Formula	Symmetry	Method	Result
Pd$_5$Ge	No. 12	DFT (PBEsol)	volume 15 Å³ per atom
BAl$_6$N$_6$As	No. 160	DFT (r2SCAN)	volume 12 Å³ per atom
In$_4$Ga$_2$P$_5$As	No. 156	PET-OMat-S (machine-learned potential)	bulk modulus 60 GPa
K$_2$Li$_3$I$_5$	No. 12	DFT (r2SCAN)	calculated band gap 4.6 eV